| Compound | Symmetry | Case | Method | WF [eV] |
|---|---|---|---|---|
| MoWTe4 | - | arsenic incorporated on the tellurium sublattice (site 4 of 4) in a sheet, As doping level: 4.17% | PBE | 4.37 |
| PtIrSi2 | P21/m, No. 11 | (001) face, slab thickness = 18.1 Å | r²SCAN+SOC | 4.80 |